Calculated properties

We ran phonons alone in r²SCAN, at 300 K on V2GeC [P63/mmc] and found that its mean free path of electrons at 300 K is 4.6 nm. When BaCaPt [Pnma] (wavelength: 633, thickness: 10) is calculated with DFT (PBEsol), the yellowness b* is 29, the chroma C* is 29, the share of sunlight that a flat surface absorbs is 45 %, the transmittance of daylight through a film 10 nm thick is 51 %, the width of the hyperbolic range of photon energy is 0.00 eV and the contrast of the reflectance between polarisations at 633 nm is 6 points. When MgZn2O3 [No. 164] (temperature: 300, carriers: electrons, doping: 19) is calculated with r2SCAN meta-GGA, the mobility of electrons at 300 K by AMSET along the second-best axis is 210 cm²/(V s), the share of polar phonons in the pure crystal's scattering of electrons at 300 K is 97 %, the rate at which polar phonons scatter electrons in the pure crystal at 300 K is 29.4 per ps, the mobility with 10¹⁹ electrons per cm³ at 300 K by AMSET is 179 cm²/(V s), the conductivity with 10¹⁹ electrons per cm³ at 300 K by AMSET is 287 S/cm and the peak figure of merit with electrons at 300 K for an assumed lattice is 0.10. We ran r2SCAN meta-GGA on RaPdF6 [No. 148] and found that its magnetic moment is 0.00 μB per atom. When SnBrF [P4/nmm] is calculated with r2SCAN meta-GGA, the magnetic moment is 0.00 μB per atom. We ran r²SCAN with the coupling to phonons on Ca3Hg2 [No. 127] and found that its Sommerfeld coefficient γ in r2SCAN is 10.59 mJ/(mol K²). We ran r2SCAN meta-GGA on Mg3ZrN3F [No. 221] (temperature: 300) and found that its lattice thermal conductivity in its best direction at 300 K by the Boltzmann equation in r2SCAN is 14.40 W/(m K), its lattice thermal conductivity in its worst direction at 300 K by the Boltzmann equation in r2SCAN is 14.40 W/(m K), its ratio of the best direction's lattice thermal conductivity to the worst's at 300 K by the Boltzmann equation in r2SCAN is 1.00, its mean lattice thermal conductivity with one isotope of each element at 300 K by the Boltzmann equation in r2SCAN is 14.77 W/(m K), its mean width of the phonons, as a share of their frequency, in r2SCAN at 300 K is 2.8 % and its share of the lattice thermal conductivity that is tunnelling between modes at 300 K by the Boltzmann equation in r2SCAN is 3 %. When NaSc4Se5 [No. 166] is calculated with r²SCAN+rVV10, the volume is 21.2 Å³ per atom. We ran HSE06+D3 on WMoTe4 [P-6m2] and found that its theoretical band gap is 1.20 eV. We ran HSE06 hybrid DFT on Ca4LaO(BO3)3 [No. 8] and found that its theoretical least direct gap is 6.06 eV. We ran r2SCAN meta-GGA on Ra3Au [Immm] and found that its density is 6.06 g/cm³, its cohesive energy is 2.35 eV/atom and its states at Fermi level is 0.745 per eV per atom. We ran r2SCAN meta-GGA on Hf3O [No. 194] and found that its density is 13.28 g/cm³, its energy above competing phases is 144 meV/atom, its cohesive energy is 6.80 eV/atom and its states at Fermi level is 0.74 per eV per atom. When SrGa2I4 [No. 139] is calculated with DD-RSH-CAM with spin-orbit coupling, the theoretical excess of the least direct gap over the band gap by DD-RSH-CAM is 0.00 eV. When monoclinic K2TeCl6 is calculated with HSE06 hybrid DFT, the theoretical band gap is 3.42 eV. We ran r2SCAN meta-GGA on CaBeSi [No. 187] and found that its logarithmic mean energy of the phonons that couple in r2SCAN is 29.7 meV, its London penetration depth without defects in r2SCAN is 69 nm, its coherence length without defects in r2SCAN is 1036 nm, its spread of the superconducting gap over the Fermi surface in r2SCAN is 104 % and its product of λ and the phonons' mean square energy in r2SCAN is 595 meV². We ran HSE06 hybrid DFT on SrLa2Sc2O7 [No. 139] and found that its theoretical least direct gap is 5.07 eV.